{"compound": "P42/nmc tetragonal Hf0.5Zr0.5O2, Ca on 6.25% of cation sites, compensating O vacancies on 3.12% of O sites", "system": "-2% biaxial strain relative to the polar phase's (001) plane, lowest-energy orientation for this phase, one Hf15Zr15Ca2O62 SQS cell", "method": "GGA-PBEsol", "remark": "not checked against measurements; the tetragonal cell is distorted, and is tetragonal only on average", "mean optical dielectric constant": 5.22}
{"compound": "the reaction SiH3SiH2SiH2* → SiH2SiH2* + SiH3* on Si-terminated Mo5Si3(110)", "method": "harmonic transition-state theory on RPBE//rev-vdW-DF2", "remark": "a bond is so stretched that an adsorbate may be little more than its pieces", "log10(kf/s⁻¹) at 200 °C": 8.9, "log10(kf/s⁻¹) at 300 °C": 9.5, "log10(kf/s⁻¹) at 400 °C": 9.9}
{"compound": "a-InGaZnO4", "system": "O atom (bonded to 1 In, 2 Ga and 1 Zn; 2.86 Å from the defect) at interstitial H (charge -1; as H on metal; nearest metals Ga at 1.6 Å, Zn at 1.8 Å, Zn at 2.9 Å, Ga at 3.1 Å and Zn at 3.5 Å)", "method": "r²SCAN", "remark": "such values missed their lab check; a learned potential made the glass; usually not the lowest form at this charge; includes a lasting rearrangement of the glass", "C_Q (e²qQ/h) of ¹⁷O [MHz]": -2.45, "quadrupolar asymmetry parameter ηQ": 0.56}
{"compound": "interstitial F in amorphous In-Ga oxide (In:Ga = 1:1)", "system": "at a site where it rests at charge -1 as a fluoride ion, with F bonded to Ga at 1.94 Å, Ga at 1.97 Å, Fermi level at the conduction band minimum, against ½F2", "method": "HISS", "remark": "a learned potential made the glass; not checked against measurements; one site in one model", "E_f (q = -1) [eV]": -3.41}
{"compound": "HfO2:Al,Nb (6.25 and 6.25 cat%, respectively) in the monoclinic P21/c phase", "system": "0% biaxial strain relative to the polar phase's (001) plane, lowest-energy orientation for this phase, one Hf28Al2Nb2O64 SQS cell", "method": "r2SCAN+rVV10", "effective coordination number of Al": 5.3, "mean bond length around Al [Å]": 1.947, "effective coordination number of Hf": 6.7, "mean bond length around Hf [Å]": 2.123, "effective coordination number of Nb": 6.5, "mean bond length around Nb [Å]": 2.040}
{"compound": "amorphous mixed oxide of indium, gallium and zinc in the atomic proportions 3:1:1", "system": "In atom (with a share of the trapped electrons; neighbours O at 2.11, 2.16, 2.26 and 2.28 Å; nearest metal In at 2.72 Å; 4.43 Å from the defect) at interstitial H (charge -1; as a hydroxyl; nearest metals Ga at 2.3 Å, In at 2.5 Å, In at 2.5 Å, In at 2.8 Å and Ga at 2.9 Å)", "method": "r²SCAN", "remark": "not checked against measurements; a learned potential made the glass; it may ionize in a larger cell; metals trap two of the electrons, and in HSE06 such forms are almost never as stable as charge +1; includes a lasting rearrangement of the glass; without the cell's charged background, about 0.2 eV higher per unit of positive charge; with the core hole its sign may differ", "In 1s XPS binding energy shift (initial-state approximation) referenced to the mean of all In sites in the defect-free film [eV]": 0.25, "In 1s binding energy shift without final-state effects, relative to the same atom in the absence of the defect [eV]": 0.47}
{"compound": "10-cation-layer free-standing (11-20) slab of hexagonal wurtzite AlN (P63mc)", "system": "27 Å² surface cell, 1 NH3 added to each of the top and bottom faces", "method": "r2SCAN+rVV10", "remark": "not checked against measurements; sensitive to the arrangement of H", "absolute vacuum-level difference between the two surfaces [eV]": 0.00, "ionization potential change ΔI compared with the bare slab (bulk valence band top to vacuum level, both faces averaged) [eV]": -0.28}
{"compound": "ruthenium interstitial in hydrogenated SiCN glass, 39 at.% hydrogen", "system": "defect charge +2, energetically preferred site of each cell, arithmetic mean over cells", "method": "r²SCAN", "remark": "this method missed its lab check; the glass is a bond-switching model", "nearest-neighbour distance from Ru [Å]": 1.63}
{"compound": "O at the asymmetric 52.2° grain boundary (3 -4 0)/(2 -11 10) (Σ75) in fcc Rh", "system": "lowest arrangement found, 3.69 solute atoms per nm²", "method": "r²SCAN", "remark": "not checked against measurements; the solute changed the boundary's structure; a lower structure may exist", "ΔE_seg averaged per solute atom, reference most stable site in bulk Rh (negative = bound) [eV]": -1.86}
{"compound": "aqueous conversion of [FeCl2(OH)(H2O)2] (distorted trigonal bipyramidal, sextet) to [FeCl2(OH)(H2O)] (tetrahedral, sextet)", "system": "stoichiometry completed with H₂O(l)", "method": "LC-ωPBE-D3(BJ)/SMD//B3LYP-D4 with no outer waters", "remark": "not checked against measurements", "ΔG° at 25 °C [kJ/mol]": -5.4}
{"compound": "bare W(110)", "system": "surface W atom (bonded to 2 H and 10 W, and to S of the adsorbate; 0.1 Å above the adsorbate-free surface's top heavy atom) beside reacted H2S (split into S (on W) and 2 × H (on W)), coverage 0.88 per nm²", "method": "PBEsol ΔSCF on r2SCAN+rVV10 geometries", "remark": "its lab check passed, but had no case like this; other products may be lower", "BE(W 4f7/2) relative to the Fermi edge with single-line experimental calibration [eV]": 31.47, "W 4f7/2 binding energy shift relative to the substrate peak [eV]": 0.08}
{"compound": "gas-phase dissociative electron attachment e⁻ + AlMe(acac) → Al(acac)⁻ + CH3", "system": "acac: acetylacetonato", "method": "PBE0-D3(BJ)//ωB97X-D3(BJ)", "remark": "not checked against measurements", "reaction threshold energy from thermochemistry at 0 K [eV]": 1.26}